r2SCAN+U predicts that AsLiNiO₄ (space group P4₁22) has a volume of 9.7 Å3/atom.